Task: estimate the r2SCAN on r2SCAN+rVV10 geometries result for a surface Ta atom (bonded to 5 N, and to C of the adsorbate; 0.5 Å below the adsorbate-free surface's top heavy atom; one of 2 alike) beside reacted InMe3 (split into CH3In (on Ta) and 2 × CH3 (on Ta)) on distorted cubic TaN(100) without adsorbates (adsorbed at an areal density of 0.65/nm²) (remark: the thin slab distorts; the surface is metastable, as it has a lower form; other products may be lower).
Answer: Bader charge of Ta (ground state) 2.03 e and Bader charge of Ta (with the core hole, counting its charge) 1.50 e